Computed values

crystal & symmetry & system & method & height above the unrelaxed terrace [Å] & shortest F-Al distance [Å] \\
\hline
NiAl intermetallic & Pm$\bar{3}$m, No. 221 & atomic F_ads on the (110) face, unreconstructed, with the step along [1-11], on the vicinal (5 4 -1) surface with terraces 10.5 Å wide, one F per 9.9 Å of step, with F in the terrace's middle, bonded to 1 Al of the terrace & DFT (PBEsol) & 2.10 & 1.69 \\